DFT results

Crystal; Space group; Case; Method; Remark; Result
monoclinic Cu₂Cr₂SbS₆; C2/m, No. 12; all spins aligned parallel; DFT-r2SCAN; -; net magnetization 0.45 μB/atom
tetragonal Y₂SrF₈; P4/mmm, No. 123; -; DFT-PBEsol; -; conduction-band effective mass 0.71 mₑ
tetragonal GaCd₂LiSe₄; I4̄, No. 82; -; DFT-r2SCAN; -; mean atomic volume 25.8 Å^3/atom
rhombohedral ZrMnO₃; R3c, No. 161; +0.75% biaxial strain parallel to (0001); DFT-r2SCAN; -; net magnetization 0.00 μB/atom
tetragonal SnCoSc₂; P4/mmm, No. 123; -; DFT-HSE06; doubtful: it includes the strain energy of another functional's geometry; ΔE_f -0.53 eV/atom
La3CuSnSe7; P63; +2% biaxial strain in the (0001) plane; DFT-r2SCAN; -; mean atomic volume 27.1 Å^3/atom
monoclinic V₂AgScO₇; C2, No. 5; ε_[100] = -0.8%, uniaxial; DFT-HSE06; -; computed band gap 3.46 eV
tetragonal Al₂Mn; P4/mmm, No. 123; -; RPA@PBEsol; doubtful: it includes the strain energy of another functional's geometry; ΔE_f -0.19 eV/atom